First-principles data

Formula & System & Theory & Remark & Quadrupole coupling C_Q of ¹⁷O [MHz] & Field-gradient asymmetry η \\
\hline
low-density a-InGaZnO₄ (ρ = 4.75 g/cm³) & O atom (neighbours Zn at 1.91 Å (which has 3 O), In at 2.10 Å (5 O), In at 2.10 Å (4 O); 2.87 Å from the defect) at an O vacancy (charge 0; the missing O was bonded to 2 In, 1 Ga and 1 Zn; nearest metals Zn at 1.8 Å, Ga at 1.9 Å, In at 2.6 Å, In at 2.6 Å and Ga at 3.3 Å) & HSE06 on r²SCAN geometries & such values missed their lab check; a learned potential made the glass & 6.00 & 0.40 \\